formula, symmetry, case, functional, remark, result
InCoF4, P-43m, on the lattice of InTiF4, DFT-PBEsol, doubtful, degree of spin polarisation around EF -99.14 %
CdBeTiPb2, P4/nmm, -, r2SCAN+rVV10, -, degree of spin polarisation around EF -10.89 %; max. atomic spin moment ms 0.967 μ_B
AuBe5-type HfNi5, -, +3% uniaxial strain along [110], DFT-PBE, doubtful, degree of spin polarisation around EF -17.10 %; max. atomic spin moment ms 0.203 μ_B
spinel MnNi2O4, -, -, DFT-PBE, not the ground state, degree of spin polarisation around EF 73.74 %; max. atomic spin moment ms 3.607 μ_B